Computed values

formula  system  functional  remark  mean H-Ge ICOHP (added H bonded to 1 Ge) [eV]  mean H-Ge bond order ICOBI (added H bonded to 1 Ge)
Ge(110), with one H on each top Ge atom, after adsorbing 4.4 H per nm²  1.36 nm² cell  r2SCAN+rVV10  a rebuilt layer, which a real surface needn't reach; from a provisional projection  -6.04  0.94